Simulation summary

[scalar-relativistic Hartree-Fock] pair of neutral P and Br atoms in vacuum, lowest state found, classical two-body scattering using the repulsive portion of V(R), COM collision energy (remark: not checked against measurements): σ_MT(E = 100 eV) = 3.82 Å², σ_MT(E = 300 eV) = 2.16 Å², σ_MT(E = 1000 eV) = 1.05 Å², σ_MT(E = 3000 eV) = 0.492 Å²
[scalar-relativistic LDA] an isolated pair of neutral Li and Ca atoms, lowest electronic state found, classical scattering by the repulsive part of the potential, by centre-of-mass energy (remark: not checked against measurements): σ_MT(E = 100 eV) = 1.70 Å², σ_MT(E = 300 eV) = 0.757 Å², σ_MT(E = 1000 eV) = 0.287 Å², σ_MT(E = 3000 eV) = 0.0959 Å²